r2SCAN+rVV10 predicts that polar orthorhombic Hf0.5Zr0.5O2 (space group 29) with a cation-site Ge fraction of 6.25% ((001) film, +1% biaxial strain, one Hf15Zr15Ge2O64 SQS) has an average Bader charge per Ge atom of 2.52 e, an average Bader charge per Hf atom of 2.73 e, an average Bader charge per Zr atom of 2.69 e and an average Bader charge per O atom of -1.35 e.